Compound, Symmetry, System, Theory, Formation energy [eV/atom], lab value
Fe64AgSi63, Pm-3m, -, DFT (PBEsol), -0.60, -
cubic Ni-Cd-Bi compound NiCdBi, F-43m, -, r2SCAN meta-GGA, 0.01, -
Mn14FeGa, Cmmm, -, r2SCAN meta-GGA, -0.01, -
tetragonal Cu-Ag compound Cu3Ag2, P4/m, -, r2SCAN meta-GGA, 0.12, -
Ba7YO8, Fm-3m, -, r2SCAN+rVV10, -2.87, -
Ba2Rh2Pb, C2/c, -, r2SCAN meta-GGA, -0.41, -
Nd4Ti3SnO14, R-3m, -, r2SCAN meta-GGA, -3.36, -
orthorhombic Th-Cu compound ThCu3, Cmcm, -, r2SCAN meta-GGA, -0.15, -
MnSeO3, Pnma, -, r2SCANh, -1.38, "MnSeO3 (amorphous): formation enthalpy = -165.9 kcal/mol (298 K, solution calorimetry)"
orthorhombic Ho-Ir-Cu-Pb compound Ho8IrCu8Pb7, Fmm2, no spin, r2SCAN meta-GGA, -0.46, -
trigonal magnesium zinc oxide (MgZnO2), P3m1, -, HSE06 hybrid DFT, -2.13, -
cubic scandium magnesium antimonide (Sc32MgSb31), Im-3m, -, r2SCAN meta-GGA, -0.69, -
Na3Ga3Te2O12 garnet, -, -, r2SCAN meta-GGA, -1.75, -
monoclinic Zn2Pb2SbP3, C2, -, r2SCAN+rVV10, -0.01, -
orthorhombic CdGaAsS, Pca21, -, r2SCAN+rVV10, -0.59, -
cubic Ge7PF32, I-43m, -, optB86b-vdW, -2.37, -
tetragonal iron gallium germanide (Fe5Ga2Ge), I4/mmm, -, r2SCAN meta-GGA, -0.06, -
orthorhombic Ag3AsS4, Pmn21, -, r2SCANh, -0.18, -
orthorhombic Pr-Ag-Al compound PrAgAl, Pnma, -, r2SCAN meta-GGA, -0.40, -
monoclinic ZnSnAsP, Cc, -, r2SCAN meta-GGA, -0.27, -
orthorhombic magnesium tantalum nitride (Mg2TaN3), Cmc21, -, r2SCANh, -1.28, -
orthorhombic Cu2CdSnTe2Se2, Fmm2, -, r2SCAN+rVV10, -0.32, -
V9Fe3Ga4, Pm, -, r2SCAN meta-GGA, -0.20, -
tetragonal silver scandium telluride (AgScTe2), P-421m, -, r2SCAN+rVV10, -0.91, -
orthorhombic SrICl, Pnma, -, r2SCAN+rVV10, -2.47, -
orthorhombic lanthanum germanide (LaGe), Cmcm, -, r2SCAN+rVV10, -0.96, -
tetragonal silver palladium sulfide (AgPd3S4), P42/m, -, r2SCAN meta-GGA, -0.36, -
monoclinic yttrium beryllium iodide (Y4BeI5), C2/m, -, r2SCAN meta-GGA, -1.15, -
tetragonal strontium copper oxide (SrCu2O2), I41/amd, -, r2SCAN+rVV10, -1.55, -
tetragonal iron aluminum carbide (Fe4Al2C), I41/amd, -, r2SCAN meta-GGA, -0.07, -
Ti5N4, C2/m, -, r2SCAN meta-GGA, -1.81, -
orthorhombic Tc-Co-Al compound Tc5Co6Al, Cmmm, -, r2SCAN meta-GGA, 0.05, -